Calculated properties

| crystal | symmetry | method | result |
|---|---|---|---|
| monoclinic SnSSe | C2/m | r2SCAN+rVV10 | cell volume per atom 25 Å³/atom |
| orthorhombic CoAg$_3$ | Imm2 | MACE-MPA-0 (machine-learned potential) | modulus of rigidity (Hill average) 35.66 GPa; Hill Young's modulus E$_H$ 95.67 GPa; ν$_{VRH}$ 0.342; polycrystalline longitudinal elastic wave velocity v$_l$ 3.914 km/s; transverse wave speed c$_T$ in a polycrystalline solid 1.920 km/s; θ$_D$ from elastic constants 252.6 K |